First-principles data

Task: estimate the SCAN+rVV10 result for Tl₂H₂I₃Br [Fmm2, #42] (+0.5% (001) biaxial strain).
Answer: calculated band gap 2.05 eV

In experiments on ZnSe (F-43m), the band gap is 2.6 eV (300 K).
Q: What does HSE06 hybrid DFT give for ZnSe [P42/mnm]?
A: The calculated band gap is 2.55 eV.

Task: estimate the r2SCAN meta-GGA result for InZr₃N [Pmmm, #47] (remark: doubtful).
Answer: total EPC strength λ 0.683 and electronic mean free path ℓ at room temperature 3.038 nm

Q: What does HSE06 hybrid DFT give for RbPtH2 [Cmcm] (remark: doubtful: the k-mesh, or the interpolation on it, may be too coarse)?
A: The average DOS within approximately ±0.2 eV of the Fermi level is 0.145 states/eV per atom.